Within r2SCAN+U, weberite-type Na$_2$NiInF$_7$ in Pnma is found to have a vibrational contribution to the free energy at 50 K of 47 meV per atom, a vibrational contribution to the free energy at 100 K of 45 meV per atom, a vibrational contribution to the free energy at 200 K of 32 meV per atom, a vibrational contribution to the free energy at 298 K of 10 meV per atom, a vibrational contribution to the free energy at 600 K of -98 meV per atom and a vibrational contribution to the free energy at 1000 K of -298 meV per atom.
Ga$_2$Te$_3$ in I4$_1$md was studied in r2SCAN and r2SCAN+rVV10, where its electronic part of the relative permittivity (ε$_{el}$) equals 7.23, its ε$_{ion}$ equals 2.23, its index of refraction equals 2.69, its n$_{max}$ − n$_{min}$ equals 0.115, its normal-incidence reflectivity from ε$_∞$ equals 0.210 and its clamped-ion polarisability equals 27.9 Å³ per formula unit.